Simulation summary

[GGA-PBEsol] rock-salt RbBr in Fm-3m, +3% (110) biaxial strain: conduction-band effective mass = 0.37 mₑ
[LDA] AuSiAs in F-43m: N(E) within ~0.2 eV of EF = 0.292 states/eV per atom
[r²SCAN] Cu3Au-type NbIr3: K0 = 331 GPa
[r²SCAN] SrCu2O3 in Cmmm, pressurized to 4.5 GPa (remark: without LO-TO splitting): highest Γ-point phonon frequency = 617 cm^-1